Compound, Space group, Method, Result
C5H5AgN2O2, "P21/c, #14", r2SCAN+rVV10, shortest C–H bond length 1.08 Å; shortest C–O bond length 1.26 Å; shortest C–N bond length 1.32 Å; shortest Ag–N bond length 2.14 Å
TiNb3, P4/mmm, r2SCAN meta-GGA, unscreened Drude plasma frequency ħω_p 6.19 eV; unscreened plasma energy (minimum over polarisation directions) 5.72 eV; ħω of the lowest plasmon 10.45 eV; quasi-static Q_LSPR (−ε_1/ε_2) at 633 nm 0.45; fraction of incident sunlight absorbed by an opaque specimen 31 %; light transmittance τ_v of a 10 nm layer 29 %